Co3SrSi7 (space group R-3c, rhombohedral) was studied in r2SCAN, where its strontium 4d density of states at the Fermi energy per eV per strontium atom equals 0.14, its cobalt 3d density of states at the Fermi energy per eV per cobalt atom equals 0.33 and its silicon 3p density of states at the Fermi energy per eV per silicon atom equals 0.15.
In5AgS8 (space group F-43m, cubic) was studied in r2SCAN, where its average net Bader charge per Ag atom equals 0.45 e, its average net Bader charge per In atom equals 1.44 e and its average net Bader charge per S atom equals -0.96 e.
PaCr2CdO8 (space group I-4m2, tetragonal) was studied in r2SCAN+U, where its m*_DOS (electrons) equals 4.3 m_0, its conduction band effective density of states Nc at 300 K equals 2.3e+20 per cm³, its energy offset of the next same-spin conduction band equals 0.62 eV, its spin splitting between the conduction band edges equals 0.86 eV, its hole mass equals 1.8 m_0 and its valence-band density-of-states effective mass equals 7.0 m_0.
Within HSE06, Cu2MoO7Se (space group P21/c, monoclinic) is found to have a maximum magnitude of the atomic-sphere moment μ(Cu) of 0.77 Bohr magnetons.
Within r2SCAN, Y3RuPt2In2Sn (space group Amm2) is found to have a bulk resistivity times mean free path along the axis where the product is largest of 31.0 ×10⁻¹⁶ Ω m².
AlRhCoMn (space group F-43m, cubic) was studied in r2SCAN, where its per-atom electron population of the occupied Mn(3d) states equals 5.6, its EF-referenced center of mass of the occupied Mn 3d partial DOS equals -2.90 eV, its per-atom electron population of the occupied Co(3d) states equals 7.9, its EF-referenced center of mass of the occupied Co 3d partial DOS equals -2.14 eV, its per-atom electron population of the occupied Rh(4d) states equals 8.5 and its EF-referenced center of mass of the occupied Rh 4d partial DOS equals -3.23 eV.
FeMg14CaO16 (space group Pmmm, orthorhombic) was studied in r2SCAN+U, where its separation of the two highest valence bands in the VBM spin channel equals 0.78 eV.
Within r2SCAN, HgS2O7 (space group P21/c, monoclinic) is found to have an average net Bader charge per Hg atom of 1.37 e, an average net Bader charge per S atom of 3.99 e and an average net Bader charge per O atom of -1.34 e.
Within r2SCAN+rVV10, ErTlS2 (space group R-3m, rhombohedral) is found to have a mh (∥ ab) of 0.64 m_0 and a mh* along c of 0.19 m_0.
UTlCsBr6 (space group P-31c, trigonal) was studied in HSE06, where its maximum magnitude of the atomic-sphere moment μ(U) equals 1.95 Bohr magnetons.
C12H32S2Si4 (space group P-1) was studied in HSE06, where its calculated band gap equals 4.95 eV.
Within r2SCAN, FeHfGe (space group P-62m, hexagonal) is found to have a per-atom electron population of the occupied Ge(4p) states of 3.2 and an EF-referenced center of mass of the occupied Ge 4p partial DOS of -3.58 eV.